Calculated properties

Formula & Space group & Case & Functional & Remark & Result \\
\hline
Si & - & interstitial zinc atom (Zn_i), electrically neutral & r2SCAN meta-GGA & - & d_Zn–Si (4 nearest Si) 2.45 Å; Zn–Si bond-stretching stiffness for each of the 4 Si atoms closest to Zn 4.2 eV/Å²; Zn–Si distance (5th to 10th nearest Si atoms) 2.75 Å; radial spring constant between zinc and the 5th to 10th closest silicon atoms 1.5 eV/Å² \\
3C-SiC & F-43m & Zn on C's site, charge +1, 3 unpaired electrons & HSE06 hybrid DFT & its small supercell probably lowers the symmetry; from a small supercell, whose images affect the defect strongly & d_Zn–Si (4 nearest Si) 2.20 Å; Zn–Si bond-stretching stiffness for each of the 4 Si atoms closest to Zn 11.3 eV/Å² \\